| Formula | System | Theory | Remark | Result |
|---|---|---|---|---|
| dissociation of adsorbed Ru(dmbd)(CO)3 into adsorbed Ru(CO)3 and adsorbed dmbd on Ru(10-15) carrying 5.9 preadsorbed NH per nm² | 1.69 nm² cell, dmbd: 2,3-dimethylbutadiene | harmonic transition-state theory on RPBE//rev-vdW-DF2 | the layer rearranges into a higher form than its reference, and a lower one may exist; an adsorbed state may be short-lived; the search may have missed a lower arrangement of the layer; may be too fast, as any rise to the separated fragments isn't counted | base-10 logarithm of the forward reaction rate constant in s⁻¹ at 200 °C 8.7; base-10 logarithm of the forward reaction rate constant in s⁻¹ at 300 °C 9.5; base-10 logarithm of the forward reaction rate constant in s⁻¹ at 400 °C 10.1 |
| HI* → H* + I* on PF3-precovered Rh(111) (3.0 PF3/nm²) | simulation cell of 1.01 nm² in the surface plane | harmonic transition-state theory on rev-vdW-DF2 | this method missed its lab check on clean surfaces' barriers; the saddle is mainly another motion than the bond's breaking | base-10 logarithm of the forward reaction rate constant in s⁻¹ at 200 °C 12.6; base-10 logarithm of the forward reaction rate constant in s⁻¹ at 300 °C 12.7; base-10 logarithm of the forward reaction rate constant in s⁻¹ at 400 °C 12.8; common logarithm of the rate constant of the back reaction in s⁻¹ per site, at 300 °C and unit coverages -2.8 |
| the reaction CH3CH2NHCH3* → CH3CHNHCH3* + H* on Co/Si-terminated CoSi2(110) | - | harmonic transition-state theory on rev-vdW-DF2 | this method missed its lab check on barriers | base-10 logarithm of the forward reaction rate constant in s⁻¹ at 200 °C 4.1; base-10 logarithm of the forward reaction rate constant in s⁻¹ at 300 °C 5.6; base-10 logarithm of the forward reaction rate constant in s⁻¹ at 400 °C 6.6; common logarithm of the rate constant of the back reaction in s⁻¹ per site, at 300 °C and unit coverages 4.3; log10 of the reaction probability per gas-surface collision at 300 °C -1.7 |
| the reaction HCOOH* → CHOH* + O* on Mo(321) precovered with 3.6 N(CH3)2 per nm² | 1.11 nm² cell | harmonic transition-state theory on RPBE//rev-vdW-DF2 | - | base-10 logarithm of the forward reaction rate constant in s⁻¹ at 200 °C 9.2; base-10 logarithm of the forward reaction rate constant in s⁻¹ at 300 °C 9.9; base-10 logarithm of the forward reaction rate constant in s⁻¹ at 400 °C 10.4 |
| reaction Ti(N(CH3)2)3(Cp)* → Ti(CH3NCH2)(N(CH3)2)2(Cp)* + H* on Si/Ti-terminated C54-TiSi2(131) (axes a < b < c) | - | harmonic transition-state theory on optB88-vdW//rev-vdW-DF2 | the same calculation in rev-vdW-DF2 missed its lab check on barriers; an adsorbate's ring lies on the surface, and has nearly left its metal; the barrier may be too low, as DFT didn't follow the whole path | base-10 logarithm of the forward reaction rate constant in s⁻¹ at 200 °C 2.9; base-10 logarithm of the forward reaction rate constant in s⁻¹ at 300 °C 4.5; base-10 logarithm of the forward reaction rate constant in s⁻¹ at 400 °C 5.7 |
| CH3C(O)CHCCH2* → CH3CCHCCH2* + O* step on a η2-CuAl(001) slab with Al/Cu termination, Miller indices referred to axes b < c < a | - | harmonic transition-state theory on optB88-vdW//rev-vdW-DF2 | the same calculation in rev-vdW-DF2 missed its lab check on barriers; the surface itself rearranges | base-10 logarithm of the forward reaction rate constant in s⁻¹ at 200 °C 5.0; base-10 logarithm of the forward reaction rate constant in s⁻¹ at 300 °C 6.2; base-10 logarithm of the forward reaction rate constant in s⁻¹ at 400 °C 7.2; common logarithm of the rate constant of the back reaction in s⁻¹ per site, at 300 °C and unit coverages 1.5; log10 of the reaction probability per gas-surface collision at 300 °C 0.0 |
| reaction Sc(Me-amd)Cp2* → ScCp2* + Me-amd* on Al/Sc-terminated Al3Sc(111) precovered with 2.5 CH3CH(CH2)CH3 per nm² | 2.03 nm² cell, Me-amd: N,N'-dimethylacetamidinate | harmonic transition-state theory on r2SCAN+rVV10//rev-vdW-DF2 | the same calculation in rev-vdW-DF2 missed its lab check on clean surfaces' barriers; the barrier may be far too high, as the path may not begin at the reactant's lowest pose; may be too fast, as any rise to the separated fragments isn't counted | base-10 logarithm of the forward reaction rate constant in s⁻¹ at 200 °C -14.9; base-10 logarithm of the forward reaction rate constant in s⁻¹ at 300 °C -10.5; base-10 logarithm of the forward reaction rate constant in s⁻¹ at 400 °C -7.4; common logarithm of the reaction probability per surface collision from the gas phase at 300 °C, layer blocking not included -18.4 |
| elementary step AlHI* → AlI* + H* on the Al/Cu-terminated θ-CuAl2(101) surface | - | harmonic transition-state theory on r2SCAN+rVV10//rev-vdW-DF2 | the same calculation in rev-vdW-DF2 missed its lab check on barriers; the saddle has no imaginary mode on a rigid slab | base-10 logarithm of the forward reaction rate constant in s⁻¹ at 200 °C 9.8; base-10 logarithm of the forward reaction rate constant in s⁻¹ at 300 °C 10.3; base-10 logarithm of the forward reaction rate constant in s⁻¹ at 400 °C 10.6; common logarithm of the rate constant of the back reaction in s⁻¹ per site, at 300 °C and unit coverages 7.1 |
| cleavage of IrH(PF3)4* into IrH(PF3)3* and PF3* on IrSi(011) terminated by Si (axis convention b < a < c) | - | harmonic transition-state theory on r2SCAN+rVV10//rev-vdW-DF2 | the same calculation in rev-vdW-DF2 missed its lab check on barriers | base-10 logarithm of the forward reaction rate constant in s⁻¹ at 200 °C 11.6; base-10 logarithm of the forward reaction rate constant in s⁻¹ at 300 °C 11.8; base-10 logarithm of the forward reaction rate constant in s⁻¹ at 400 °C 12.0; common logarithm of the rate constant of the back reaction in s⁻¹ per site, at 300 °C and unit coverages -8.5 |
| BOC(CH3)(CHC(CH3)(O))(a) fragmentation to acac(a) + B(a) on (100)-oriented iridium | acac: acetylacetonate | harmonic transition-state theory on rev-vdW-DF2 | this method missed its lab check on barriers; the barrier may be too low, as DFT didn't follow the whole path | base-10 logarithm of the forward reaction rate constant in s⁻¹ at 200 °C 0.5; base-10 logarithm of the forward reaction rate constant in s⁻¹ at 300 °C 2.8; base-10 logarithm of the forward reaction rate constant in s⁻¹ at 400 °C 4.5; common logarithm of the rate constant of the back reaction in s⁻¹ per site, at 300 °C and unit coverages 4.4 |
| decomposition of chemisorbed or physisorbed CH3F to surface-bound CH3 and F on Al/Ru-terminated RuAl(110) | - | harmonic transition-state theory on rev-vdW-DF2 | this method missed its lab check on barriers; the saddle is mainly another motion than the bond's breaking; further bonds break past the saddle | base-10 logarithm of the forward reaction rate constant in s⁻¹ at 200 °C 8.1; base-10 logarithm of the forward reaction rate constant in s⁻¹ at 300 °C 8.7; base-10 logarithm of the forward reaction rate constant in s⁻¹ at 400 °C 9.2; common logarithm of the rate constant of the back reaction in s⁻¹ per site, at 300 °C and unit coverages -3.7; log10 of the reaction probability per gas-surface collision at 300 °C -3.7 |
| surface step CH2CH* → CH2* + CH* on Al-terminated ZrAl3(110) with the D0₂₃ structure | - | harmonic transition-state theory on r2SCAN+rVV10//rev-vdW-DF2 | the same calculation in rev-vdW-DF2 missed its lab check on barriers | base-10 logarithm of the forward reaction rate constant in s⁻¹ at 200 °C 1.2; base-10 logarithm of the forward reaction rate constant in s⁻¹ at 300 °C 3.2; base-10 logarithm of the forward reaction rate constant in s⁻¹ at 400 °C 4.7; common logarithm of the rate constant of the back reaction in s⁻¹ per site, at 300 °C and unit coverages -2.7 |
| reaction Pt(CH3)3(Cp)* → Pt(CH2)(CH3)2(Cp)* + H* on Si-terminated PtSi(011) (axes b < a < c) precovered with 3.8 CH3 per nm² | simulation cell of 1.58 nm² in the surface plane | harmonic transition-state theory on optB88-vdW//rev-vdW-DF2 | the same calculation in rev-vdW-DF2 missed its lab check on clean surfaces' barriers; may be too fast, as any rise to the separated fragments isn't counted | base-10 logarithm of the forward reaction rate constant in s⁻¹ at 200 °C -8.3; base-10 logarithm of the forward reaction rate constant in s⁻¹ at 300 °C -4.4; base-10 logarithm of the forward reaction rate constant in s⁻¹ at 400 °C -1.6; common logarithm of the reaction probability per surface collision from the gas phase at 300 °C, layer blocking not included -9.0 |
| the reaction Mo(NH2)Br3* + H* → Mo(NH2)Br2* + HBr* on Mo/N-terminated β-Mo2N(001) | - | harmonic transition-state theory on RPBE//rev-vdW-DF2 | the path's real top is probably higher; only an estimate, as no saddle converged | 200 °C forward rate constant per site at unit coverages, log10(k/s⁻¹) -13.9; 300 °C forward rate constant per site at unit coverages, log10(k/s⁻¹) -9.4; 400 °C forward rate constant per site at unit coverages, log10(k/s⁻¹) -6.2; common logarithm of the rate constant of the back reaction in s⁻¹ per site, at 300 °C and unit coverages 9.2 |
| the reaction WOF4* + Si(CH3)3* → WOF3* + SiF(CH3)3* on W(110) | - | harmonic transition-state theory on optB88-vdW//rev-vdW-DF2 | the same calculation in rev-vdW-DF2 missed its lab check on barriers; the path may rise further; a lower minimum lies just before the saddle; only an estimate, as no saddle converged; further bonds break past the saddle | 200 °C forward rate constant per site at unit coverages, log10(k/s⁻¹) 1.0; 300 °C forward rate constant per site at unit coverages, log10(k/s⁻¹) 3.0; 400 °C forward rate constant per site at unit coverages, log10(k/s⁻¹) 4.5 |
| *AlH(CH3)Cl → *AlH(CH3) + *Cl on Ni2Al3(10-11) (Al-terminated) | - | harmonic transition-state theory on optB88-vdW//rev-vdW-DF2 | the same calculation in rev-vdW-DF2 missed its lab check on barriers; an earlier saddle may be higher | base-10 logarithm of the forward reaction rate constant in s⁻¹ at 200 °C 9.7; base-10 logarithm of the forward reaction rate constant in s⁻¹ at 300 °C 10.2; base-10 logarithm of the forward reaction rate constant in s⁻¹ at 400 °C 10.6; common logarithm of the rate constant of the back reaction in s⁻¹ per site, at 300 °C and unit coverages 9.2; log10 of the reaction probability per gas-surface collision at 300 °C 0.0 |